First-principles data

We ran DFT-r2SCAN on Sc<sub>3</sub>SnN (Pm-3m) and found that its density is 5.06 g/cm3, its formation energy ΔE<sub>cp</sub> relative to the most competing phases is -10 meV atom⁻¹, its E<sub>coh</sub> is 5.32 eV atom⁻¹ and its DOS at E<sub>F</sub> is 0.57 per eV per atom.

We ran r2SCAN+rVV10 on La<sub>5</sub>V<sub>3</sub>O<sub>7</sub>S<sub>6</sub> (Pmmn) and found that its density is 5.51 g/cm3, its formation energy ΔE<sub>cp</sub> relative to the most competing phases is -31 meV atom⁻¹ and its E<sub>coh</sub> is 6.39 eV atom⁻¹.

We ran DFT-r2SCAN on AgGeSiP<sub>3</sub> (Cc) and found that its density is 4.15 g/cm3, its formation energy ΔE<sub>cp</sub> relative to the most competing phases is 24 meV atom⁻¹ and its E<sub>coh</sub> is 3.68 eV atom⁻¹.

We ran DFT-r2SCAN on Mg<sub>2</sub>IrGa<sub>3</sub> (P6<sub>3</sub>/mmc) and found that its density is 7.63 g/cm3, its formation energy ΔE<sub>cp</sub> relative to the most competing phases is 14 meV atom⁻¹, its E<sub>coh</sub> is 3.58 eV atom⁻¹ and its DOS at E<sub>F</sub> is 0.33 per eV per atom.

When Cd<sub>2</sub>GeTe<sub>4</sub> (I-4) is calculated with DFT-r2SCAN, the density is 5.68 g/cm3, the formation energy ΔE<sub>cp</sub> relative to the most competing phases is 8 meV atom⁻¹ and the E<sub>coh</sub> is 2.49 eV atom⁻¹.

We ran DFT-r2SCAN on CuHg<sub>2</sub>GaSe<sub>4</sub> (I-4) (non-spin-polarized) and found that its density is 6.95 g/cm3, its E<sub>coh</sub> is 2.64 eV atom⁻¹ and its DOS at E<sub>F</sub> is 0.004 per eV per atom.

When LaNi<sub>3</sub> (R-3m) is calculated with DFT-r2SCAN, the density is 8.70 g/cm3, the formation energy ΔE<sub>cp</sub> relative to the most competing phases is 7 meV atom⁻¹, the E<sub>coh</sub> is 4.73 eV atom⁻¹ and the DOS at E<sub>F</sub> is 0.97 per eV per atom.

We ran r2SCAN+rVV10 on AgCuAl2Te2Se2 (C2) and found that its density is 5.18 g/cm3, its formation energy ΔE<sub>cp</sub> relative to the most competing phases is 35 meV atom⁻¹ and its E<sub>coh</sub> is 3.68 eV atom⁻¹.

We ran DFT-r2SCAN on TiNb<sub>4</sub>In (Amm2) and found that its density is 8.07 g/cm3, its E<sub>coh</sub> is 5.54 eV atom⁻¹ and its DOS at E<sub>F</sub> is 0.85 per eV per atom.

We ran r2SCAN+rVV10 on MgSO<sub>4</sub>·H<sub>2</sub>O (C2/c) and found that its density is 2.64 g/cm3, its formation energy ΔE<sub>cp</sub> relative to the most competing phases is -26 meV atom⁻¹ and its E<sub>coh</sub> is 4.49 eV atom⁻¹. In the lab, MgSO4·H2O (C2/c) shows a density of 2.571 g/cm³ (kieserite, specific gravity).

We ran DFT-r2SCAN on ZrTa<sub>3</sub>N<sub>6</sub> (P2<sub>1</sub>/m) and found that its density is 10.88 g/cm3, its formation energy ΔE<sub>cp</sub> relative to the most competing phases is 26 meV atom⁻¹, its E<sub>coh</sub> is 7.18 eV atom⁻¹ and its DOS at E<sub>F</sub> is 0.17 per eV per atom.

When Zr3AlN (Cmcm) is calculated with DFT-r2SCAN, the density is 5.97 g/cm3, the formation energy ΔE<sub>cp</sub> relative to the most competing phases is -44 meV atom⁻¹, the E<sub>coh</sub> is 6.18 eV atom⁻¹ and the DOS at E<sub>F</sub> is 0.51 per eV per atom.

We ran DFT-r2SCAN on TlY<sub>17</sub>Ir<sub>6</sub>O<sub>36</sub> (P1) and found that its density is 6.93 g/cm3, its formation energy ΔE<sub>cp</sub> relative to the most competing phases is 86 meV atom⁻¹ and its E<sub>coh</sub> is 6.54 eV atom⁻¹.

We ran DFT (LDA) on HfNbB<sub>2</sub> (Amm2) and found that its density is 10.43 g/cm3, its formation energy ΔE<sub>cp</sub> relative to the most competing phases is 28 meV atom⁻¹ and its DOS at E<sub>F</sub> is 0.34 per eV per atom.

When Sc2BiSe (P63/mmc) is calculated with r2SCAN+rVV10, the density is 6.74 g/cm3, the E<sub>coh</sub> is 4.76 eV atom⁻¹ and the DOS at E<sub>F</sub> is 0.626 per eV per atom.

When Ag<sub>2</sub>GeTeS<sub>2</sub> (Cc) is calculated with r2SCAN+rVV10, the density is 5.67 g/cm3 and the E<sub>coh</sub> is 3.36 eV atom⁻¹.

When Ca<sub>3</sub>Pt<sub>8</sub>Hg (R3m) is calculated with r2SCAN+rVV10, the density is 14.31 g/cm3, the formation energy ΔE<sub>cp</sub> relative to the most competing phases is -28 meV atom⁻¹, the E<sub>coh</sub> is 5.52 eV atom⁻¹ and the DOS at E<sub>F</sub> is 0.32 per eV per atom.

When Y2Cu3Al5 (Ibam) is calculated with DFT-r2SCAN, the density is 4.77 g/cm3, the formation energy ΔE<sub>cp</sub> relative to the most competing phases is 27 meV atom⁻¹, the E<sub>coh</sub> is 4.27 eV atom⁻¹ and the DOS at E<sub>F</sub> is 0.32 per eV per atom.

We ran DFT-r2SCAN on Sc3IrO (Cmcm) and found that its density is 7.07 g/cm3, its formation energy ΔE<sub>cp</sub> relative to the most competing phases is 40 meV atom⁻¹, its E<sub>coh</sub> is 6.19 eV atom⁻¹ and its DOS at E<sub>F</sub> is 0.68 per eV per atom.

We ran DFT-r2SCAN on Cs<sub>2</sub>SiP<sub>2</sub> (Ibam) and found that its density is 3.53 g/cm3, its formation energy ΔE<sub>cp</sub> relative to the most competing phases is -119 meV atom⁻¹ and its E<sub>coh</sub> is 3.18 eV atom⁻¹.

We ran DFT-r2SCAN on Zr<sub>5</sub>BN<sub>4</sub> (C2/m) and found that its density is 6.92 g/cm3, its formation energy ΔE<sub>cp</sub> relative to the most competing phases is 33 meV atom⁻¹, its E<sub>coh</sub> is 7.09 eV atom⁻¹ and its DOS at E<sub>F</sub> is 0.25 per eV per atom.

When TiNi<sub>6</sub>Zn<sub>5</sub> (P2/m) is calculated with DFT-r2SCAN, the density is 8.52 g/cm3, the formation energy ΔE<sub>cp</sub> relative to the most competing phases is 10 meV atom⁻¹, the E<sub>coh</sub> is 3.63 eV atom⁻¹ and the DOS at E<sub>F</sub> is 0.37 per eV per atom.

We ran DFT-r2SCAN on ordered Cd<sub>0.2</sub>Zn<sub>0.8</sub>Te (I-4) and found that its density is 5.64 g/cm3, its formation energy ΔE<sub>cp</sub> relative to the most competing phases is 4 meV atom⁻¹ and its E<sub>coh</sub> is 2.39 eV atom⁻¹.

We ran r2SCAN+D4 on Bi<sub>3</sub>TeS<sub>2</sub> (P-3m1) and found that its density is 7.52 g/cm3, its formation energy ΔE<sub>cp</sub> relative to the most competing phases is 25 meV atom⁻¹ and its DOS at E<sub>F</sub> is 0.07 per eV per atom.